Simulation summary

r2SCAN+U+rVV10 run on orthorhombic Fe3MnO5(001) in Cmcm finished: specific surface energy = 1.32 J m⁻²